Simulation summary

- originally bare (0001) face of alpha-Al2O3 after uptake of 2.9 HCl molecules per square nanometer, removal of one surface atom as H2O(g), surface area of 1.37 nm² per cell: HSE06//r2SCAN+rVV10 (remark: not checked against measurements; an upper bound) E_rem, lowest value among the sites found, any ligands sourced from the surface 2.51 eV
- initially bare W(110), after adsorbing 7.1 F per nm², removal of one surface atom as WF6(g), 0.85 nm² cell: r2SCAN+rVV10 (remark: not checked against measurements; an upper bound) E_rem, lowest value among the sites found, any ligands sourced from the surface 7.61 eV
- F-adsorbed Al(110) (θ = 17.8 F/nm², initially adsorbate-free surface), removal of one surface atom as AlF(g), surface area of 0.90 nm² per cell: RPBE//r2SCAN+rVV10 (remark: not checked against measurements; a rebuilt layer, which a real surface needn't reach; an upper bound) E_rem, lowest value among the sites found, any ligands sourced from the surface 2.53 eV
- 4H-SiC(0001), with one H on each top Si atom, after adsorbing 6.1 HCl per nm², removal of one surface atom as SiCl4(g), 0.98 nm² cell: r2SCAN+rVV10 (remark: not checked against measurements; a rebuilt layer, which a real surface needn't reach; an upper bound; on the hexagonally stacked one of this polytype's two terraces) E_rem, lowest value among the sites found, any ligands sourced from the surface 1.48 eV
- clean p(2×2)-reconstructed Si(100) surface with asymmetric (buckled) dimers after uptake of 13.5 H atoms/nm², removal of one surface atom as SiH4(g), surface area of 1.18 nm² per cell: r2SCAN+rVV10 (remark: not checked against measurements; a rebuilt layer, which a real surface needn't reach; an upper bound) E_rem, lowest value among the sites found, any ligands sourced from the surface 0.21 eV
- InP(110) surface carrying 2.7 adsorbed fluorine atoms per nm², with no adsorbates beforehand, removal of one surface atom as In(g), surface area of 1.47 nm² per cell: HSE06//r2SCAN+rVV10 (remark: not checked against measurements; a rebuilt layer, which a real surface needn't reach; an upper bound) E_rem, lowest value among the sites found, any ligands sourced from the surface 3.93 eV
- initially uncovered monoclinic-phase HfO2 (-111) facet following adsorption of 5.3 HCl per square nanometre, removal of one surface atom as HfCl4(g), surface area of 1.31 nm² per cell: rev-vdW-DF2//r2SCAN+rVV10 (remark: not checked against measurements; a rebuilt layer, which a real surface needn't reach; an upper bound) E_rem, lowest value among the sites found, any ligands sourced from the surface 4.97 eV
- initially bare Si0.5Ge0.5(100), with buckled dimers (p(2×2)), after adsorbing 6.5 F per nm², removal of one surface atom as SiF4(g), surface area of 1.23 nm² per cell: rev-vdW-DF2//r2SCAN+rVV10 (remark: not checked against measurements; a rebuilt layer, which a real surface needn't reach; an upper bound; one random arrangement of the alloy) E_rem, lowest value among the sites found, any ligands sourced from the surface 1.28 eV
- hydroxylated rutile SnO2(110), with 4.7 terminal OH and 4.7 bridging OH per nm², after adsorbing 0.8 HF per nm², removal of one surface atom as H2O(g), surface area of 1.29 nm² per cell: RPBE//r2SCAN+rVV10 (remark: not checked against measurements; an upper bound; sensitive to the slab's thickness) E_rem, lowest value among the sites found, any ligands sourced from the surface 0.27 eV
- initially bare monoclinic ZrO2(-111), after adsorbing 6.8 HCl per nm², removal of one surface atom as H2O(g), 1.33 nm² cell: r2SCAN+rVV10 (remark: not checked against measurements; a rebuilt layer, which a real surface needn't reach; an upper bound) E_rem, lowest value among the sites found, any ligands sourced from the surface 1.33 eV
- initially bare CoSi2(111), ending in a Si-Co-Si trilayer, after adsorbing 24.6 F per nm², removal of one surface atom as CoF3(g), surface area of 1.10 nm² per cell: rev-vdW-DF2//r2SCAN+rVV10 (remark: not checked against measurements; a rebuilt layer, which a real surface needn't reach; an upper bound) E_rem, lowest value among the sites found, any ligands sourced from the surface 7.89 eV
- Cl-adsorbed Ag(111) (θ = 1.2 Cl/nm², initially adsorbate-free surface), removal of one surface atom as Ag(g), surface area of 0.86 nm² per cell: RPBE//r2SCAN+rVV10 (remark: not checked against measurements; an upper bound) E_rem, lowest value among the sites found, any ligands sourced from the surface 2.31 eV
- α-cristobalite SiO2(101) with 4.9 single silanols per nm², after adsorbing 2.5 HCl per nm², removal of one surface atom as H2O(g), 1.63 nm² cell: HSE06//r2SCAN+rVV10 (remark: not checked against measurements; an upper bound) E_rem, lowest value among the sites found, any ligands sourced from the surface 0.71 eV
- initially bare wurtzite ZnO(10-10), after adsorbing 17.9 H per nm², removal of one surface atom as H2O(g), 1.34 nm² cell: rev-vdW-DF2//r2SCAN+rVV10 (remark: not checked against measurements; a rebuilt layer, which a real surface needn't reach; an upper bound) E_rem, lowest value among the sites found, any ligands sourced from the surface 0.62 eV
- rearranged form of fluorinated rutile TiO2(110), with terminal F and bridging F, after adsorbing 1.7 HF per nm², removal of one surface atom as H2O(g), 1.15 nm² cell: rev-vdW-DF2//r2SCAN+rVV10 (remark: not checked against measurements; a rebuilt layer, which a real surface needn't reach; an upper bound; sensitive to the slab's thickness) E_rem, lowest value among the sites found, any ligands sourced from the surface 1.68 eV
- HCl-adsorbed β-Si3N4(10-10) (6.8 molecules/nm², initially bare), removal of one surface atom as SiCl4(g), surface area of 1.32 nm² per cell: rev-vdW-DF2//r2SCAN+rVV10 (remark: not checked against measurements; a rebuilt layer, which a real surface needn't reach; an upper bound) E_rem, lowest value among the sites found, any ligands sourced from the surface 3.07 eV
- clean p(2×2)-reconstructed Ge(100) surface with asymmetric (buckled) dimers after uptake of 6.3 Cl atoms/nm², removal of one surface atom as GeCl4(g), surface area of 1.28 nm² per cell: rev-vdW-DF2//r2SCAN+rVV10 (remark: not checked against measurements; an upper bound) E_rem, lowest value among the sites found, any ligands sourced from the surface 3.66 eV
- otherwise bare NiSi(010) slab (Pnma, with b the smallest lattice parameter) carrying 10.6 Cl adatoms per nm², removal of one surface atom as NiCl2(g), surface area of 1.13 nm² per cell: r2SCAN+rVV10 (remark: not checked against measurements; a rebuilt layer, which a real surface needn't reach; an upper bound; the starting surface has a lower form) E_rem, lowest value among the sites found, any ligands sourced from the surface 4.18 eV
- diamond (100) surface, initially bare with (2×1) symmetric dimers, with 15.8 × 10¹⁴ H atoms/cm² adsorbed, removal of one surface atom as CH2(g), surface area of 1.01 nm² per cell: rev-vdW-DF2//r2SCAN+rVV10 (remark: not checked against measurements; an upper bound; r2SCAN+rVV10's magnetism here may be an artefact) E_rem, lowest value among the sites found, any ligands sourced from the surface 10.27 eV
- restructured clean β-Ga2O3(010) after O-to-Cl exchange of 5.1 O nm⁻² at 2 Cl per O removed, removal of one surface atom as GaCl3(g), surface area of 1.37 nm² per cell: RPBE//r2SCAN+rVV10 (remark: not checked against measurements; a rebuilt layer, which a real surface needn't reach; an upper bound) E_rem, lowest value among the sites found, any ligands sourced from the surface 0.20 eV
- initially bare cubic TaN(100), after replacing 2.6 N per nm² by O, removal of one surface atom as TaO(g), surface area of 0.77 nm² per cell: r2SCAN+rVV10 (remark: not checked against measurements; a rebuilt layer, which a real surface needn't reach; an upper bound; r2SCAN+rVV10's magnetism here may be an artefact; the starting surface has a lower form) E_rem, lowest value among the sites found, any ligands sourced from the surface 7.12 eV
- H-adsorbed Ir(111) (θ = 7.9 H/nm², initially adsorbate-free surface), removal of one surface atom as IrH(g), surface area of 0.76 nm² per cell: rev-vdW-DF2//r2SCAN+rVV10 (remark: not checked against measurements; an upper bound) E_rem, lowest value among the sites found, any ligands sourced from the surface 8.03 eV
- initially bare Au(100), after adsorbing 11.9 Br per nm², removal of one surface atom as AuBr2(g), 1.34 nm² cell: rev-vdW-DF2//r2SCAN+rVV10 (remark: not checked against measurements; a rebuilt layer, which a real surface needn't reach; an upper bound) E_rem, lowest value among the sites found, any ligands sourced from the surface 1.96 eV
- HBr/In2O3(111) (bixbyite phase, coverage 5.1 nm⁻², clean starting surface), removal of one surface atom as InBr3(g), surface area of 1.78 nm² per cell: r2SCAN+rVV10 (remark: not checked against measurements; a rebuilt layer, which a real surface needn't reach; an upper bound) E_rem, lowest value among the sites found, any ligands sourced from the surface 2.69 eV
- monolayer MoS2, after adsorbing 0.7 O per nm², removal of one surface atom as SO(g), 1.40 nm² cell: r2SCAN+rVV10 (remark: not checked against measurements; an upper bound) E_rem, lowest value among the sites found, any ligands sourced from the surface 3.70 eV
- rearranged OH-terminated amorphous InGaZnO4 with 5.2 OH/nm² replaced by Br, removal of one surface atom as GaBr3(g), surface area of 1.16 nm² per cell: r2SCAN+rVV10 (remark: not checked against measurements; a rebuilt layer, which a real surface needn't reach; an upper bound; one patch of a glass that a learned potential made) E_rem, lowest value among the sites found, any ligands sourced from the surface 4.87 eV
- AlN(10-10), with one OH on each top Al and one H on each top N, after replacing 4.3 OH per nm² by F, removal of one surface atom as AlF3(g), surface area of 0.93 nm² per cell: r2SCAN+rVV10 (remark: not checked against measurements; an upper bound; the starting surface has a lower form) E_rem, lowest value among the sites found, any ligands sourced from the surface 7.42 eV
- I-adsorbed Cu(100) (θ = 1.0 I/nm², initially adsorbate-free surface), removal of one surface atom as CuI(g), surface area of 1.01 nm² per cell: RPBE//r2SCAN+rVV10 (remark: not checked against measurements; an upper bound) E_rem, lowest value among the sites found, any ligands sourced from the surface 3.01 eV
- fluorinated MgO(111), with 13.1 bridging F per nm², after replacing 6.6 O per nm² by 2 F each, removal of one surface atom as MgF2(g), 0.92 nm² cell: HSE06//r2SCAN+rVV10 (remark: not checked against measurements; a rebuilt layer, which a real surface needn't reach; an upper bound) E_rem, lowest value among the sites found, any ligands sourced from the surface 4.23 eV
- initially bare GaAs(110), after adsorbing 5.9 Cl per nm², removal of one surface atom as AsCl3(g), 1.35 nm² cell: RPBE//r2SCAN+rVV10 (remark: not checked against measurements; a rebuilt layer, which a real surface needn't reach; an upper bound) E_rem, lowest value among the sites found, any ligands sourced from the surface 3.31 eV
- initially bare Mo(100), after adsorbing 2.5 N per nm², removal of one surface atom as Mo(g), 0.79 nm² cell: RPBE//r2SCAN+rVV10 (remark: not checked against measurements; an upper bound; r2SCAN+rVV10's magnetism here may be an artefact) E_rem, lowest value among the sites found, any ligands sourced from the surface 6.04 eV